Computed values

[HSE] Pt3Te8 (R-3), (0001) surface, 10.8 Å film: calculated energy gap = 0.00 eV
[HISS] SrHN (I4mm, no. 107): calculated energy gap = 3.68 eV
[GW (G0W0 from r²SCAN)] ScAl3Se4Te2 (C2): calculated energy gap = 1.31 eV
[HSE] (010)-oriented BaO₃ surface (Aea2, no. 41), 14.3 Å film: calculated energy gap = 4.29 eV